| Crystal | Symmetry | Case | Theory | Result |
|---|---|---|---|---|
| LiPbGaF6 | P312, no. 149 | - | r2SCANh | magnetic moment per atom 0.00 Bohr magnetons per atom |
| Fe3Ir3Ga2 | P-4m2 | transition: Curie | PBE linear response, mean field | linear-response mean-field estimate of the Curie point 1347 K |